Calculations on the (211) surface of Pb4Ru4O13 in F-43m with r2SCAN+rVV10 yield a surface energy per unit area of 1.27 J/m^2.

With r2SCAN, we obtain for the (110) surface of monoclinic NdVO4 (neodymium vanadate) in #14 a surface energy per unit area of 0.58 J/m^2.

With r2SCAN, we obtain for the (112) surface of tetragonal AlMn6Si in #123 a surface energy per unit area of 1.76 J/m^2.

With r2SCAN, we obtain for the (001) surface of Sc2Nb2N5H in C2 a surface energy per unit area of 1.41 J/m^2.

With r2SCAN, we obtain for the (10-14) surface of rhombohedral LaGe3 in #166 a surface energy per unit area of 0.59 J/m^2.

With r2SCAN+rVV10, we obtain for the (111) surface of Ca2SnS4 in Pbam a surface energy per unit area of 0.64 J/m^2.

With r2SCAN, we obtain for the (10-11) surface of h-RuZrAs a surface energy per unit area of 1.70 J/m^2.

With r2SCAN, we obtain for the (0001) surface of hexagonal Hf2HgLuN2 in #194 a surface energy per unit area of 1.89 J/m^2.

With r2SCAN, we obtain for the (211) surface of Cu17AlP9 in I-4m2 a surface energy per unit area of 0.84 J/m^2.

With r2SCAN, we obtain for the (100) surface of tetragonal AlF4 in #141 (remark: may be polar) a surface energy per unit area of 0.90 J/m^2.

With r2SCAN, we obtain for the (011) surface of triclinic Na7Be8MnSiO32As7 in #1 a surface energy per unit area of 0.74 J/m^2.

With PBEsol, we obtain for the (010) surface of WSi2 in C2/m a surface energy per unit area of 2.32 J/m^2.

With r2SCAN, we obtain for the (103) surface of Zn3Al6SiP4Se8 in I-4 a surface energy per unit area of 0.75 J/m^2.

Calculations on the (1-20) surface of triclinic Zn12Mg12Tl2Te13Se13 in #1 with r2SCAN yield a surface energy per unit area of 0.44 J/m^2.

Calculations on the (211) surface of cubic TaBaO3 in #221 with r2SCAN+rVV10 yield a surface energy per unit area of 1.57 J/m^2.

Calculations on the (001) surface of tetragonal YKCs2H6 in #123 with r2SCAN yield a surface energy per unit area of 0.27 J/m^2.

With r2SCAN+rVV10, we obtain for the (120) surface of BaHgS2 in Pmc21 a surface energy per unit area of 0.60 J/m^2.

With r2SCAN, we obtain for the (001) surface of tetragonal Rh2TiScSbTe in #115 (remark: may be polar) a surface energy per unit area of 1.46 J/m^2.

With r2SCAN, we obtain for the (110) surface of Na6LiAl3Ge2O12 in Pc a surface energy per unit area of 1.14 J/m^2.

With r2SCAN, we obtain for the (0001) surface of hexagonal Y2La3Ge3 in #193 a surface energy per unit area of 0.92 J/m^2.

Calculations on the (120) surface of orthorhombic CaRb2CsH5 in #71 with r2SCAN+rVV10 yield a surface energy per unit area of 0.32 J/m^2.

With r2SCAN, we obtain for the (101) surface of monoclinic NbAg8P7N16 in #5 a surface energy per unit area of 1.64 J/m^2.

Calculations on the (101) surface of tetragonal Hf3O8C in #121 with r2SCAN yield a surface energy per unit area of 1.09 J/m^2.

With r2SCAN+rVV10, we obtain for the (101) surface of tetragonal Sn2ZnMgAs4 in #82 a surface energy per unit area of 0.77 J/m^2.

Calculations on the (201) surface of monoclinic In2SrBa2Se6 in #12 with r2SCAN+rVV10 yield a surface energy per unit area of 0.31 J/m^2.

Calculations on the (11-1) surface of triclinic Mo4TiHf12Sc7N24 in #1 with r2SCAN yield a surface energy per unit area of 2.12 J/m^2.

With r2SCAN, we obtain for the (112) surface of monoclinic TaZnLaSrO6 in #4 a surface energy per unit area of 1.20 J/m^2.

With r2SCAN, we obtain for the (131) surface of orthorhombic NbAgO2F2 in #65 (remark: perhaps lowered by a distortion) a surface energy per unit area of 0.35 J/m^2.

Calculations on the (001) surface of orthorhombic Sr5GeTe3 in #63 with r2SCAN+rVV10 yield a surface energy per unit area of 0.70 J/m^2.

Calculations on the (40-41) surface of rhombohedral Ca9Sr3N8 in #148 with r2SCAN+U yield a surface energy per unit area of 0.71 J/m^2.

With r2SCAN, we obtain for the (10-1) surface of In8Ga16AsN23 in Pm a surface energy per unit area of 1.48 J/m^2.

Calculations on the (0001) surface of rhombohedral Ti10In2N9 in #166 with r2SCAN yield a surface energy per unit area of 0.64 J/m^2.